Simulation summary

SrZn2PAs (P3m1) was studied in DFT-PBEsol, where its computed min. direct gap equals 0.540 eV.
WMo2N3 (P-6m2) was studied in DFT-PBEsol, where its DOS near EF (about ±0.4 eV) equals 0.453 states/eV per atom and its total energy with respect to the P-3m1-ordered phase equals 1.931 meV atom⁻¹.
Within DFT-PBE, IrAl (Pm-3m) (in the CoAl lattice) is found to have a DOS near EF (about ±0.2 eV) of 0.155 states/eV per atom, a mean Fermi velocity ⟨vF⟩ of 4.493 10⁵ m/s, a shear modulus (VRH average) of 196.9 GPa, an E_VRH of 518.3 GPa, an elastic tensor component C11 of 658.5 GPa and an elastic tensor component C12 of 376.4 GPa.
Si2GeSn (P3m1) (+2% biaxial strain in the (0001) plane) was studied in PW91 (remark: without LO-TO splitting), where its highest-frequency Γ mode without LO–TO splitting equals 359 cm⁻¹.
Within DFT-r2SCAN, BiSeCl (Pnma) is found to have a computed min. direct gap of 2.056 eV.
Cu2ZnSnSe4 (I-42m) (-0.8% biaxial strain in the (001) plane) was studied in PET-MAD-S 1.6 (machine-learned potential), where its total energy per atom referenced to zero strain equals 0.642 meV atom⁻¹ and its average in-plane stress (tensile positive) equals -0.558 GPa.
Within DFT-PBEsol, ordered Cd0.5Hg0.5S0.5Se0.5 (P3m1) (remark: doubtful) is found to have a shear modulus (VRH average) of 14.39 GPa, an E_VRH of 39.74 GPa, an elastic tensor component C11 of 76.13 GPa, an elastic tensor component C12 of 50.03 GPa, an elastic tensor component C13 of 40.44 GPa and an elastic tensor component C33 of 88.21 GPa.
NbReS2Se2 (R3m) was studied in DFT-PBE, where its DOS near EF (about ±0.2 eV) equals 0.574 states/eV per atom.
Within PET-OMAD-S (machine-learned potential), SrHfSb2Se2 (P4mm) is found to have a formation energy from the elements of -0.96 eV per atom.
CaCu2S2 (I4/mmm) was studied in PET-OMat-S (machine-learned potential), where its atomic volume equals 16.9 Å³/atom.
ScCuTe2 (P3m1) (-2% uniaxial strain along [11-20]) was studied in DFT-PBE, where its total energy per atom referenced to zero strain equals 2.169 meV atom⁻¹ and its σ_uniaxial (tensile > 0) equals -1.289 GPa.
Within CHGNet 0.3.0 (machine-learned potential), ordered Mo0.5W0.5O3 (P4mm) (-1.2% (110) biaxial strain) is found to have an average in-plane stress (tensile positive) of -4.718 GPa.